Simulation summary

ordered W0.75Mo0.25Se2 (Imm2, orthorhombic), +3% uniaxial strain parallel to [001] by DFT-r2SCAN → harmonic mean of the directional hole effective masses 0.820 m_e
Sr2ZrO4 (Pbam, orthorhombic), ε_biax = -0.5% in the (010) plane by DFT-PBE → harmonic mean of the directional hole effective masses 1.422 m_e, strain-induced change in total energy 0.516 meV/atom, average in-plane stress (σxx + σyy)/2 (tensile > 0) -0.926 GPa
Hf2Zr3O10 (R-3m), -3% uniaxial strain along [0001] by DFT-PBE → harmonic mean of the directional hole effective masses 0.719 m_e, strain-induced change in total energy 5.909 meV/atom, σ (uniaxial, tension positive) -5.587 GPa
MnSb2Se2Te2, sheet by DFT-PBE → harmonic mean of the directional hole effective masses 0.373 m_e, largest atomic spin magnetic moment 4.247 μ_B
CaZn5O6 (P3m1, trigonal) by DFT-r2SCAN → harmonic mean of the directional hole effective masses 0.966 m_e
KGeI3 (Pm-3m) by WC (remark: doubtful: the gap is so narrow that the bands may be inverted) → harmonic mean of the directional hole effective masses 0.027 m_e
In2ScAlN4 (Cm, monoclinic), constrained to the In2GaAlN4 lattice by DFT-PBE → harmonic mean of the directional hole effective masses 1.758 m_e
MgZnSn2O6 (R3, rhombohedral), at 8 gigapascals by PBE+U (remark: doubtful) → harmonic mean of the directional hole effective masses 2.280 m_e
In2GaAlN4 (P3m1, trigonal), -1.2% uniaxial strain parallel to [0001] by DFT-PBEsol → harmonic mean of the directional hole effective masses 0.300 m_e, strain-induced change in total energy 1.604 meV/atom, σ (uniaxial, tension positive) -3.113 GPa
GeZrO3 (Amm2, orthorhombic), constrained to the GeSnO3 lattice by DFT-PBE → harmonic mean of the directional hole effective masses 0.785 m_e
Pb3Ti2SnO9 (Pm, monoclinic), ε_biax = +2.25% in the (001) plane by LAK → harmonic mean of the directional hole effective masses 0.714 m_e, strain-induced change in total energy 8.196 meV/atom, average in-plane stress (σxx + σyy)/2 (tensile > 0) 4.341 GPa
BaHgS2 (R-3m, rhombohedral) by DFT-PBE → harmonic mean of the directional hole effective masses 0.836 m_e, single-crystal elastic constant C11 27.84 GPa, single-crystal elastic constant C12 19.05 GPa, single-crystal elastic constant C13 23.77 GPa, single-crystal elastic constant C33 70.07 GPa
InBAlN3 (P21, monoclinic) by RPBE → harmonic mean of the directional hole effective masses 0.969 m_e
Na2ZnSnO4 (P-1, triclinic) by DFT (LDA) (remark: doubtful) → harmonic mean of the directional hole effective masses 2.627 m_e
2H-gallium monophosphide by DFT-PBEsol → harmonic mean of the directional hole effective masses 0.257 m_e [experiment: GaP (phase not stated): hole mass 0.6 m_e (4 K)]
Zn4SSe2Te (P3m1, trigonal) by GLLB-SC → harmonic mean of the directional hole effective masses 0.304 m_e
Sc3YAl2N6 (Pmm2, orthorhombic) by vdW-DF2 → harmonic mean of the directional hole effective masses 0.404 m_e
Ba2HfZrO6 (P4/mmm, tetragonal), at 6 gigapascals by DFT (LDA) (remark: doubtful) → harmonic mean of the directional hole effective masses 1.142 m_e
MgZn2Se3 (P3m1) by TASK → harmonic mean of the directional hole effective masses 0.431 m_e
scheelite calcium wolframate, at 6 gigapascals by r2SCAN+rVV10 (remark: doubtful) → harmonic mean of the directional hole effective masses 2.008 m_e
Ga5P3As2 (R3m) by DFT-PBEsol → harmonic mean of the directional hole effective masses 0.167 m_e
ordered Hf0.75Zr0.25O2 (P-4m2, tetragonal), ε_biax = +1.2% in the (001) plane by DFT (LDA) (remark: doubtful) → harmonic mean of the directional hole effective masses 1.610 m_e
ZnCdGaIn3O8 (R3m) by DFT-r2SCAN (remark: doubtful) → harmonic mean of the directional hole effective masses 1.599 m_e
WMoSe3Te, two-dimensional crystal, uniaxial strain of +1.5% in the sheet plane, transverse to the shortest primitive vector, no Poisson relaxation by DFT-PBE → harmonic mean of the directional hole effective masses 0.551 m_e, strain-induced change in total energy 2.178 meV/atom, 2D uniaxial stress σ (positive in tension) 1.508 N/m
MgZnHf2O6 (R3, rhombohedral) by DFT-r2SCAN (remark: doubtful) → harmonic mean of the directional hole effective masses 2.175 m_e
Ba2TiSnO6 (P4/mmm, tetragonal), ε_biax = -2% in the (110) plane by DFT-r2SCAN (remark: doubtful) → harmonic mean of the directional hole effective masses 1.158 m_e
W3S5Se, sheet, +1.5% uniaxial strain along a shortest lattice vector by DFT-PBEsol → harmonic mean of the directional hole effective masses 0.413 m_e, strain-induced change in total energy 2.658 meV/atom, 2D uniaxial stress σ (positive in tension) 2.037 N/m
cubic perovskite sodium magnesium trifluoride by DFT-PBEsol (remark: doubtful) → harmonic mean of the directional hole effective masses 2.610 m_e
CdZnSSe (P3m1, trigonal) by DFT (LDA) → harmonic mean of the directional hole effective masses 0.276 m_e
K2NaAlF6 (dipotassium sodium aluminum hexafluoride) (Fm-3m, cubic), ε_biax = +2% in the (111) plane by DFT-PBEsol (remark: doubtful) → harmonic mean of the directional hole effective masses 3.907 m_e
TiCSi2O8 (C2, monoclinic) by DFT-PBE → harmonic mean of the directional hole effective masses 2.902 m_e
orthorhombic dibarium silicate, at 6 gigapascals by r2SCAN+D3(BJ) → harmonic mean of the directional hole effective masses 1.920 m_e